First-principles data

According to r2SCAN meta-GGA, W2Mo in I4/mmm has a ΔHf of 0.00 eV atom⁻¹.
At the r2SCAN+rVV10 level, monoclinic Rb2CaCe2Se6 in C2/m, No. 12 shows a ΔHf of -1.85 eV atom⁻¹.
At the r2SCAN meta-GGA level, orthorhombic LuPa2O6 in Immm, No. 71 shows a ΔHf of -3.94 eV atom⁻¹.
At the r2SCAN meta-GGA level, tetragonal LaZrGe in P4/nmm, No. 129 shows a ΔHf of -0.75 eV atom⁻¹.
According to r2SCAN meta-GGA, orthorhombic Sc2Cu4Zn5 in Fmmm, No. 69 has a ΔHf of -0.22 eV atom⁻¹.
At the r2SCAN+rVV10 level, hexagonal La6CoTe2 in P-62m, No. 189 shows a ΔHf of -0.81 eV atom⁻¹.
At the r2SCAN meta-GGA level, tetragonal BaRhSn2Ge in I4mm, No. 107 shows a ΔHf of -0.63 eV atom⁻¹.
At the r2SCAN+rVV10 level, monoclinic (N2H5)2(C6O4Cl2) in P21/c, No. 14 shows a ΔHf of -0.40 eV atom⁻¹.
At the r2SCAN meta-GGA level, tetragonal MnZn2Ga in P4/mmm, No. 123 shows a ΔHf of -0.13 eV atom⁻¹.
At the r2SCAN meta-GGA level, tetragonal TiNi6Ge in P4/mmm, No. 123 shows a ΔHf of -0.35 eV atom⁻¹.
At the r2SCAN meta-GGA level, tetragonal Pd5AlGe in P4/mmm, No. 123 shows a ΔHf of -0.59 eV atom⁻¹.
At the r2SCAN meta-GGA level, Sc2MgZn5 in Amm2 shows a ΔHf of -0.28 eV atom⁻¹.